First-principles data

crystal & symmetry & functional & formation energy from the elements [eV atom⁻¹] \\
\hline
Fe2Pd & P-3m1 & PBEsol & 0.11 \\
Ga5P3As2 & #8 & PBEsol & -0.36 \\
Hf2CSi & R-3m & PET-OMat-S (machine-learned potential) & -0.76 \\
Au2CuInSn4 & P2/m & PBEsol & -0.10 \\